Calculated properties

At the DFT (PBEsol) level, In₂GaAl₂N₅ (R3m) (uniaxially strained by +2% along [11̄00]) shows a minimum optical phonon frequency ω_min at the Γ point (imaginary modes negative) of 60.02 cm⁻¹.

At the DFT (PBEsol) level, Sn₂Bi₂Te₅ (Cm) shows a V/N of 33.6 Å^3/atom.

According to r2SCAN meta-GGA, InAl₄PSb₄ (R3m) (cell parameters taken from GaAl₄PSb₄) has an average nearest-neighbor distance ⟨dNN⟩ of 2.565 Å and an average In-site bond length (4 nearest neighbors) of 2.726 Å.

At the PBEsol on HSE06 bands + SOC level, BaSn₂Te₃ (P3̄m1) shows a direction-averaged μe at room temperature of 170.0 cm²/Vs, a μe in the basal plane at room temperature of 223.4 cm²/Vs, an electron mobility along the c axis at room temperature of 63.24 cm²/Vs, a direction-averaged hole drift mobility at room temperature of 135.6 cm²/Vs, a 300 K ab-plane hole mobility μh of 170.8 cm²/Vs and a c-axis μp at room temperature of 65.17 cm²/Vs.